Simulation summary

a-SiO2/largely crystalline HfO2 with a dipole layer of mixed oxide, 75% Zr plus 25% Al
functional: r2SCAN
remark: a learned potential made the glass
ΔVt: -0.049 V
increase in stack thickness: 2.483 Å
formation energy per cation from the crystalline oxide: 0.452 eV

α2-Ti3Al(20-21)/hexagonal CdSe(10-10)
functional: r²SCAN+rVV10 with HSE06 band edges
remark: this method failed a lab check: a barrier's change between two metals on one substrate
φBn: -0.20 eV
φBp: 1.66 eV

tetragonal AgAlSe2(110) covered by hexagonal MnTe(10-10)
functional: r²SCAN+rVV10
work of separation per unit area: 0.36 J m⁻²
shortest film–substrate distance: 2.50 Å
interface dipole barrier: -0.34 eV

β-Ga2O3(100) covered by YPd3
functional: r²SCAN with HSE06 band edges
remark: this method failed its lab check
φBn: 0.17 eV
φBp: 4.02 eV

cubic RuAl(110)/orthorhombic BaZnF4(010)
functional: r²SCAN+rVV10 with HSE06 band edges
remark: this method failed a lab check: a barrier's change between two metals on one substrate
φBn: 1.70 eV
φBp: 5.47 eV

amorphous Zr0.6Nb0.4O2.2 on GaN
functional: r²SCAN with hybrid band edges
remark: a learned potential made the glass
valence-band edge of GaN above that of Zr0.6Nb0.4O2.2: 1.088 eV

I4/mmm Bi2O2Se(112) on P63/mmc InGaO3(0001)
functional: r²SCAN+rVV10 with HSE06 band edges
valence-band edge of Bi2O2Se above that of InGaO3: 1.95 eV

LaPt2 on Ge(111)
functional: r²SCAN with HSE06 band edges
remark: this method failed its lab check
φBn: 0.49 eV
φBp: 0.16 eV